| compound | symmetry | system | method | remark | result |
|---|---|---|---|---|---|
| β-silicon nitride | - | P_Si-C_N, charge -1, spin 1/2, on the N site with 3 Si at a mean 1.74 Å, about Cs symmetry, nucleus: N with 2 Si at 1.68 to 1.71 Å and 1 P at 1.82 Å, 1.82 Å from the atom with the most spin, mean of 2 alike | r²SCAN on HSE06 geometries | this charge is never the stable one; in a test radical the isotropic part was over 25% off the all-electron value | isotropic ¹⁴N hyperfine coupling a 100 MHz; axial ¹⁴N hyperfine coupling b (A∥ = a + 2b) 5.93 MHz |
| Au | Fm-3m | Y on Au's site at the top of the slip by 1/6[11-2] on (111) | PBEsol on r²SCAN geometries | not checked against measurements | segregation energy (on the site nearest the fault plane, negative if bound) -0.074 eV |